Calculated properties

| Formula | Symmetry | Theory | Result |
|---|---|---|---|
| intermetallic W₇Mo₂₄Zn | Fm3̄m, #225 | DFT (r2SCAN) | volume 15.7 Å3/atom |
| ScU4N5 | I4/mmm | DFT (r2SCAN) | Wulff shape elongation 1.01; flatness of the equilibrium crystal habit 1; fractional area of the dominant set of symmetry-equivalent faces on the Wulff polyhedron 46 %; average surface energy of the equilibrium crystal shape 1.351 J/m²; nanoparticle formation energy (size 5 nm) -1.444 eV/atom |